| crystal | symmetry | case | functional | substitutional energy [eV] |
|---|---|---|---|---|
| Nb3S | C2, #5 | Ta-for-Nb substitution (Ta_Nb) (4-fold site), 1/24 substitution | hybrid DFT (HSE06) | 0.3 |
| face-centered tetragonal In | - | Au on a lattice site (Au_In), 1/32 substitution | DFT (r2SCAN) | -0.1 |